First-principles data

Task: estimate the HSE06 result for Be on Ga's site next to a vacancy of As in zinc-blende GaAs [F-43m] (charge -1, spin 1/2, about Cs symmetry, nucleus: As with 4 Ga at 2.44 to 2.49 Å, 2.49 Å from the atom with the most spin, mean of 2 alike) (remark: this charge is never the stable one; the isotropic part lacks core polarization; in a test radical the isotropic part was over 25% off the all-electron value).
Answer: isotropic ⁷⁵As hyperfine coupling a 125 MHz and axial ⁷⁵As hyperfine coupling b (A∥ = a + 2b) 16.8 MHz